Calculated properties

N substituting for O (site 4 of 8) in NbWV2O8 in Cm (1 in 24) was studied in GGA-PBEsol, where its density of states within about 0.4 eV of the Fermi level equals 0.417 states/eV per atom, its spin polarisation near the Fermi level equals 56.56 %, its net spin moment of the cell equals 11.99 μB and its largest spin moment on one atom equals 1.480 μB. Within SG4, Be_Pd in PdTa in P4/nmm (sublattice concentration 1/16) is found to have a density of states within about 0.4 eV of the Fermi level of 0.624 states/eV per atom. Within GGA-PBEsol, Al3BaGaO7 in P6_3 is found to have a transverse speed of sound in a polycrystal of 4.173 km/s and an elastic Debye temperature of 606.3 K. V_Ni× in Co2NiTi in P4/mmm (32-atom simulation cell) was studied in r²SCAN (remark: doubtful), where its mean outward shift of the defect site's first shell of neighbours equals -0.020 Å and its largest shift of a host atom equals 0.048 Å. Zn_Tl (next to 3 F and 3 O) in F3O3TeTl3 in R3 (sublattice concentration 1/9) was studied in r²SCAN+rVV10, where its net spin moment of the cell equals 1 μB and its largest spin moment on one atom equals 0.227 μB. Al3Co8Ga4Mn in Pm-3m was studied in HSE (remark: doubtful: it includes the strain energy of another functional's geometry), where its energy of mixing from Co2MnGa and Co2AlGa in the Fm-3m structure equals -26.62 meV/atom. NiPt2Ru3 in P3m1 was studied in GGA-PBEsol, where its volume equals 13.5 Å³/atom. The (001) surface of cubic Zr2C in Fd-3m (9.3 Å film) was studied in HSE, where its ionization energy equals 3.60 eV. Al6Fe in Cmcm was studied in r²SCAN+rVV10+SOC, where its density of states within about 0.4 eV of the Fermi level equals 0.307 states/eV per atom. AgCa4CuP4Pd2 in Imm2 was studied in GGA-PBEsol, where its volume equals 19.3 Å³/atom. N_O (next to 2 Pt and 1 Ti) in O4PtTi in I4_1md (sublattice concentration 1/24) was studied in GGA-PBEsol, where its substitution energy equals 2.96 eV. Within r²SCAN+D3(BJ)-ATM, a 2D form of Hf2S8TaZr in C2/m (2L) is found to have a cleavage energy of 0.30 J/m2. Within r²SCAN, AlNi8(001) surface in I4/mmm (5.2 Å thin film) is found to have a work function of 4.93 eV. Ga_Ge (site 1 of 3) in AlGe4La2Ni3 in P-4m2 (doped with 12.5% gallium) was studied in r²SCAN, where its density of states within about 0.4 eV of the Fermi level equals 0.408 states/eV per atom. Within HSE, the (101) surface of RhPd4Zn5 in P4/mmm (11.9 Å film) is found to have a work function of 4.17 eV. Within HSE, GeSbV(100) surface in P4/nmm (3.6 Å thin film) (remark: doubtful: it includes the strain energy of another functional's geometry) is found to have a surface energy of 0.85 J/m2.